First-principles data

otherwise hydrogen-terminated Si(110) surface, reaction Sb(CH3)3(g) → Sb(CH3)2* + CH3* (dissociative adsorption) at two bonded surface atoms (bare Si and bare Si), A = 1.25 nm² per surface cell; r2SCAN+rVV10 (remark: this method missed its lab check on barriers); forward reaction barrier from the adsorbed state: 1.63 eV; E_TS relative to separated reactants: 0.29 eV; activation energy for the back reaction: 2.97 eV
hydroxylated monoclinic ZrO2(-111), with 4.5 bridging OH per nm², carrying the product of O-H* + Ru(tmm)(CO)3 → O-Ru(CO)3(tmm·H)*, reaction Ru(CO)3(tmm·H)* + H2 → Ru(CO)2(tmm·H)(H2)* + CO, A = 1.33 nm² per cell; r2SCAN+rVV10 (remark: not checked against measurements; a lower path may exist; the ligand could probably leave far faster unaided); transition-state energy relative to the adsorbed state: 0.99 eV; E_TS relative to the separated reactants: 0.83 eV
a-TiO2 with an OH site density of 4.1 sites/nm², reaction MoO2(acac)2 → MoO2(acac)* + acac* (MoO2(acac)2 = bis(acetylacetonato)dioxomolybdenum), A = 1.46 nm² per cell; rev-vdW-DF2//r2SCAN+rVV10 (remark: r2SCAN+rVV10 missed its lab check on barriers; a higher saddle may lie on the way; a lower, reacted state exists; an unconfirmed saddle; one patch of a glass that a learned potential made); transition-state energy relative to the adsorbed state: 0.78 eV
a-SiO2 with an OH site density of 4.1 sites/nm², reaction O-H* + RuO4 → O-RuO3(OH)*, A = 1.45 nm² per cell; optB88-vdW//r2SCAN+rVV10 (remark: r2SCAN+rVV10 missed its lab check on barriers; one patch of a glass that a learned potential made; the slab has a lower form); transition-state energy relative to the adsorbed state: 1.24 eV; E_TS relative to the separated reactants: 0.53 eV
H/Si0.5Ge0.5(100)-(2×1) (two H per dimer, one on each atom), reaction Ge-H* + Ge2H6 → Ge-GeH3* + GeH4, A = 1.22 nm² per cell; ωB97M-V//r2SCAN+rVV10 (remark: r2SCAN+rVV10 missed its lab check on barriers; one random arrangement of the alloy); transition-state energy relative to the adsorbed state: 2.75 eV; E_TS relative to the separated reactants: 2.25 eV
Ge(111), with one H on each top Ge atom, etch step (*Ge)3GeH + HBr(g) → (*Ge)2GeHBr + *GeH (HBr breaking the Ge-Ge back bond), 1.25 nm² cell; HSE06-D3(BJ)//r2SCAN+rVV10 (remark: r2SCAN+rVV10 missed its lab check on barriers); ΔE‡ relative to the adsorbed reactants: 1.67 eV; TS energy relative to isolated reactants: 1.46 eV; energy barrier for the reverse reaction: 1.29 eV; overall activation energy (maximum energy increase from any state to any subsequent state): 1.67 eV
amorphous Si3N4 surface with 4.3 NH2 nm⁻² and 4.3 NH nm⁻², reaction N-H* + MoCp2H2 → N-MoH(C5H5)2* + H2 (MoCp2H2 = bis(cyclopentadienyl)dihydridomolybdenum), A = 1.16 nm² per cell; ωB97M-V//r2SCAN+rVV10 (remark: r2SCAN+rVV10 missed its lab check on barriers; its edge-sharing tetrahedra may be unusually reactive; one patch of a glass that a learned potential made; the slab has a lower form); transition-state energy relative to the adsorbed state: 2.99 eV; E_TS relative to the separated reactants: 2.03 eV
clean Cu(111), reaction RuO4 → RuO3* + O*, A = 0.88 nm² per cell; optB88-vdW//r2SCAN+rVV10 (remark: r2SCAN+rVV10 missed its lab check on barriers; a higher saddle may lie on the way); transition-state energy relative to the adsorbed state: 0.80 eV; E_TS relative to the separated reactants: -1.90 eV